First-principles data

Compound	Symmetry	System	Theory	Result
hafnium tantalum niobium nitride HfTaNb₂N₄	P2/m	-	r2SCAN	formation energy per atom -1.35 eV/atom
zirconium tungsten hafnium silicide ZrW₂HfSi₄	Pm	-	AM05	volume per atom 15.4 Å³/atom
CuPt-ordered InGaP₂	R3m	+0.75% biaxial strain in the (0001) plane	PBE	hole conductivity effective mass (directional harmonic mean) 0.139 m_e; strain energy 1.079 meV atom⁻¹; mean in-plane stress σ∥ (positive = tensile) 1.044 GPa
AlB2P3	Cmcm	at 2 GPa	rev-vdW-DF2	longest B bond length in the first coordination shell 1.906 Å; relative change in volume ΔV/V0 -6.368 %